{"compound": "amorphous InGaZnO4", "system": "In atom (bonded to 5 O; 2.85 Å from the defect) at interstitial H (charge -1; as a hydroxyl; nearest metals Zn at 2.4 Å, Zn at 2.6 Å, In at 2.8 Å, In at 2.8 Å and In at 2.9 Å)", "method": "LAK on r²SCAN geometries", "remark": "such values missed their lab check, which had only other elements; a learned potential made the glass; it may ionize in a larger cell; metals trap two of the electrons, and in HSE06 such forms are almost never as stable as charge +1", "¹¹⁵In quadrupolar coupling constant C_Q [MHz]": -276}